compound  system  theory  remark  result
amorphous indium gallium oxide with an atomic In:Ga ratio of 1:1  In atom (bonded to 5 O at 2.11 to 2.22 Å), non-defective cell, melt-quench realization 6  HSE06 on r2SCAN geometries  such values missed their lab check, which had only other elements; a learned potential made the glass; the sign means little, as η is near 1  ¹¹⁵In nuclear quadrupole coupling constant (C_Q) -211 MHz
amorphous In-Ga-Zn-O (In:Ga:Zn = 3:2:1)  In atom (neighbours O at 2.08, 2.10, 2.12 and 2.15 Å; H at 1.98 Å; nearest metal Zn at 2.82 Å; 1.98 Å from the defect) at an O vacancy holding one H (charge +1; as H on metal; the missing O was bonded to 2 In, 1 Ga and 1 Zn; nearest metals In at 2.0 Å, In at 2.1 Å, Ga at 2.7 Å, Zn at 2.9 Å and Zn at 3.0 Å)  LAK on r2SCAN geometries  such values missed their lab check, which had only other elements; a learned potential made the glass  ¹¹⁵In nuclear quadrupole coupling constant (C_Q) -150 MHz; quadrupolar asymmetry 0.61
InGaZnO4 (amorphous, low density, 4.75 g/cm³)  In atom (neighbours O at 2.09, 2.09, 2.25 and 2.34 Å; H at 1.74 Å; nearest metal Zn at 3.03 Å; 1.74 Å from the defect) at two interstitial H from a split H2 (charge 0; as one H on metal and a hydroxyl; the metals nearest to either H are In at 1.7 Å, Zn at 2.4 Å, Zn at 2.4 Å, In at 2.8 Å and Zn at 3.4 Å)  HSE06 on r2SCAN geometries  such values missed their lab check, which had only other elements; a learned potential made the glass; the structure isn't a minimum in HSE06  ¹¹⁵In nuclear quadrupole coupling constant (C_Q) -384 MHz; quadrupolar asymmetry 0.69
amorphous indium gallium oxide with an atomic In:Ga ratio of 2:1  In atom (bonded to 5 O; 2.49 Å from the defect) at interstitial H (charge +1; as a hydroxyl; nearest metals In at 2.5 Å, In at 2.5 Å, In at 2.8 Å, In at 3.0 Å and In at 3.1 Å)  HSE06 on r2SCAN geometries  such values missed their lab check, which had only other elements; a learned potential made the glass; the sign means little, as η is near 1  ¹¹⁵In nuclear quadrupole coupling constant (C_Q) 113 MHz
In2O3 with an amorphous structure  In atom (bonded to 6 O at 2.13 to 2.23 Å) (the lower in coupling of 2 such), non-defective cell, melt-quench realization 6  HSE06 on r2SCAN geometries  such values missed their lab check, which had only other elements; a learned potential made the glass  ¹¹⁵In nuclear quadrupole coupling constant (C_Q) 153 MHz
amorphous indium gallium oxide with an atomic In:Ga ratio of 1:5  In atom (bonded to 5 O at 2.08 to 2.34 Å), non-defective cell, melt-quench realization 6  HSE06 on r2SCAN geometries  such values missed their lab check, which had only other elements; a learned potential made the glass  ¹¹⁵In nuclear quadrupole coupling constant (C_Q) -203 MHz
amorphous indium gallium oxide with an atomic In:Ga ratio of 1:2  In atom (bonded to 6 O at 2.09 to 2.32 Å), non-defective cell, melt-quench realization 7  HSE06 on r2SCAN geometries  such values missed their lab check, which had only other elements; a learned potential made the glass  ¹¹⁵In nuclear quadrupole coupling constant (C_Q) 270 MHz
amorphous indium zinc oxide with an atomic In:Zn ratio of 2:1  In atom (bonded to 5 O; 2.75 Å from the defect) at two interstitial H from a split H2 (charge 0; as one H on metal and a hydroxyl; the metals nearest to either H are Zn at 1.6 Å, Zn at 2.4 Å, In at 2.5 Å, Zn at 2.6 Å and In at 2.7 Å)  r2SCAN  such values missed their lab check, which had only other elements; a learned potential made the glass; the sign means little, as η is near 1  ¹¹⁵In nuclear quadrupole coupling constant (C_Q) 225 MHz; quadrupolar asymmetry 0.90
amorphous In-Ga-Zn oxide (In:Ga:Zn = 10:1:1)  In atom (bonded to 5 O; to 6 O without the defect; 3.59 Å from the defect) at interstitial H (charge -1; as H on metal; nearest metals In at 1.9 Å, In at 2.0 Å, Zn at 2.5 Å, In at 3.0 Å and In at 3.6 Å)  LAK on r2SCAN geometries  such values missed their lab check, which had only other elements; a learned potential made the glass; usually not the lowest form at this charge  ¹¹⁵In nuclear quadrupole coupling constant (C_Q) -264 MHz
amorphous indium zinc oxide with an atomic In:Zn ratio of 1:2  In atom (bonded to 5 O; 2.84 Å from the defect) at an O vacancy holding one H (charge +1; as H on metal; the missing O was bonded to 1 In and 3 Zn; nearest metals Zn at 1.7 Å, Zn at 2.0 Å, Zn at 2.3 Å, In at 2.8 Å and In at 3.1 Å)  LAK on r2SCAN geometries  such values missed their lab check, which had only other elements; a learned potential made the glass; includes a lasting rearrangement of the glass  ¹¹⁵In nuclear quadrupole coupling constant (C_Q) -141 MHz
amorphous indium zinc oxide with an atomic In:Zn ratio of 5:1  In atom (bonded to 5 O; 2.98 Å from the defect) at an O vacancy holding two H (charge 0; as two H on metals; the missing O was bonded to 2 In and 1 Zn; nearest metals Zn at 1.9 Å, In at 2.2 Å, In at 2.4 Å, Zn at 3.2 Å and In at 3.4 Å)  LAK on r2SCAN geometries  such values missed their lab check, which had only other elements; a learned potential made the glass; the structure isn't a minimum in HSE06  ¹¹⁵In nuclear quadrupole coupling constant (C_Q) 266 MHz
amorphous In-Ga-Zn-O (In:Ga:Zn = 3:1:1)  In atom (neighbours O at 2.06, 2.10, 2.14, 2.24 and 2.27 Å; nearest metal Zn at 3.22 Å; 2.65 Å from the defect) at interstitial H (charge +1; as a hydroxyl; nearest metals In at 2.5 Å, Ga at 2.6 Å, In at 2.7 Å, In at 2.7 Å and In at 2.7 Å)  LAK on r2SCAN geometries  such values missed their lab check, which had only other elements; a learned potential made the glass  ¹¹⁵In nuclear quadrupole coupling constant (C_Q) -193 MHz; quadrupolar asymmetry 0.21